Computed values

Within rev-vdW-DF2, the reaction CHCHC* → CHC* + CH* on Rh(111) precovered with 4.0 N per nm² (1.01 nm² cell) is found to have a C-C distance in the transition state (breaking bond) of 2.04 Å, a magnitude of the transition state's imaginary frequency (rigid slab) of 449 cm-1, a net Bader charge on the adsorbate in the transition state of -0.52 e and a zero-point correction to the forward barrier of -0.11 eV.
Within rev-vdW-DF2, the elementary step CH3C(C)C* + * → CH3CC* + C* on Ru(0001) is found to have a C-C distance in the transition state (breaking bond) of 2.05 Å, a magnitude of the transition state's imaginary frequency (rigid slab) of 372 cm-1, a net Bader charge on the adsorbate in the transition state of -0.98 e and a zero-point correction to the forward barrier of -0.06 eV.
the reaction CHCCH* → CHC* + CH* on Mo(321) was studied in rev-vdW-DF2, where its C-C distance in the transition state (breaking bond) equals 2.02 Å, its magnitude of the transition state's imaginary frequency (rigid slab) equals 322 cm-1, its net Bader charge on the adsorbate in the transition state equals -1.98 e and its zero-point correction to the forward barrier equals -0.06 eV.
splitting of CH2CCHC* into co-products CH2C* and CHC* on the (111) face of iridium was studied in rev-vdW-DF2, where its C-C distance in the transition state (breaking bond) equals 2.09 Å, its magnitude of the transition state's imaginary frequency (rigid slab) equals 462 cm-1, its net Bader charge on the adsorbate in the transition state equals -0.63 e and its zero-point correction to the forward barrier equals -0.11 eV.